Crystal	Symmetry	Case	Functional	Remark	Result
Bi3SnIn12	P4/mmm, No. 123	neutral Vac_In (site 5 of 5), 32-site supercell	DFT (r2SCAN)	doubtful	average DOS within approximately ±0.4 eV of the Fermi level 0.415 states/eV per atom
Ga6Y2As7N	Amm2, No. 38	-	mBEEF	-	average DOS within approximately ±0.4 eV of the Fermi level 0.167 states/eV per atom
Ni3RhFe4	Pmma, No. 51	Ir_Rh, 1-in-4 replacement	DFT (PBEsol)	-	average DOS within approximately ±0.4 eV of the Fermi level 1.144 states/eV per atom; spin polarization near the Fermi level -5.85 %; net spin magnetization integrated over the cell 48.54 μB; largest atomic spin magnetic moment 2.585 μB
Sr2NiCuSb2	P-6m2	neutral Sb vacancy (next to 3 Cu), 24-atom cell	TPSS	doubtful	average DOS within approximately ±0.4 eV of the Fermi level 0.420 states/eV per atom
Zr2TiO4	Fmmm	-	DFT (PBEsol)	-	average DOS within approximately ±0.4 eV of the Fermi level 0.337 states/eV per atom; E_mix (ref. Ti3O4 and Zr3O4, both I4/mmm) 29.16 meV/atom
GaZnMg6	C2/m, No. 12	neutral B_i, 32-site supercell	DFT (PBEsol)	-	average DOS within approximately ±0.4 eV of the Fermi level 0.378 states/eV per atom
Ir2Si	Pnma, No. 62	Al_Si, 1-in-8 replacement	DFT (r2SCAN)	-	average DOS within approximately ±0.4 eV of the Fermi level 0.427 states/eV per atom
Pd12CuSn3	P4/mmm	-	hybrid DFT (HSE06)	-	average DOS within approximately ±0.4 eV of the Fermi level 0.464 states/eV per atom